DFT results

| compound | symmetry | functional | result |
|---|---|---|---|
| orthorhombic Zn2VO4 | Imma | r2SCAN+U | root-mean-square displacement of Zn along one axis at 0 K 0.042 Å; root-mean-square displacement of V along one axis at 0 K 0.039 Å; root-mean-square displacement of O along one axis at 0 K 0.053 Å |
| rhombohedral BiMg2FeO6 | R3 | r2SCAN+U | root-mean-square displacement of Bi along one axis at 0 K 0.026 Å; root-mean-square displacement of Mg along one axis at 0 K 0.049 Å; root-mean-square displacement of Fe along one axis at 0 K 0.039 Å; root-mean-square displacement of O along one axis at 0 K 0.053 Å |
| triclinic Be2(BO3)(OH)·H2O | P1 | r2SCAN+rVV10 | root-mean-square displacement of Be along one axis at 0 K 0.059 Å; root-mean-square displacement of H along one axis at 0 K 0.127 Å; root-mean-square displacement of B along one axis at 0 K 0.051 Å; root-mean-square displacement of O along one axis at 0 K 0.059 Å |
| monoclinic Sr2B2O5 (distrontium diborate) | P21/c | r2SCAN meta-GGA | root-mean-square displacement of Sr along one axis at 0 K 0.041 Å; root-mean-square displacement of B along one axis at 0 K 0.055 Å; root-mean-square displacement of O along one axis at 0 K 0.062 Å |
| hexagonal La3NiInS7 | P63 | r2SCAN meta-GGA | root-mean-square displacement of La along one axis at 0 K 0.038 Å; root-mean-square displacement of Ni along one axis at 0 K 0.049 Å; root-mean-square displacement of In along one axis at 0 K 0.041 Å; root-mean-square displacement of S along one axis at 0 K 0.053 Å |
| orthorhombic neodymium orthochromite | - | r2SCAN+U | root-mean-square displacement of Nd along one axis at 0 K 0.032 Å; root-mean-square displacement of Cr along one axis at 0 K 0.034 Å; root-mean-square displacement of O along one axis at 0 K 0.054 Å |
| triclinic RbBi2Br7 | P-1 | r2SCAN+rVV10 | root-mean-square displacement of Rb along one axis at 0 K 0.072 Å; root-mean-square displacement of Bi along one axis at 0 K 0.041 Å; root-mean-square displacement of Br along one axis at 0 K 0.059 Å |
| hexagonal NbS (niobium(II) sulfide) | P-6m2 | r2SCAN meta-GGA | root-mean-square displacement of Nb along one axis at 0 K 0.034 Å; root-mean-square displacement of S along one axis at 0 K 0.043 Å |